compound; space group; case; method; result
Pd5Ni4; Immm; no spin; DFT (r2SCAN); "lattice constant a 2.730 Å; lattice constant b 8.197 Å; lattice constant c 10.50 Å; density 10.84 g/cm³; mean distance to the nearest neighbour 2.544 Å"
CoNiAl2; P4/mmm; -; DFT (r2SCAN); formation energy -0.60 eV per atom